DFT results

[DFT (PBEsol)] Cr6RuPd (Pm-3, cubic): density of states within about 0.4 eV of the Fermi level = 1.325 states/eV per atom
[r2SCAN meta-GGA] BaPtGe (P213), K substituting for Ba, 12.5% K: lattice constant a = 6.786 Å, mean distance from the doped site to its 20 nearest neighbours = 3.801 Å, change in volume per atom = -0.217 %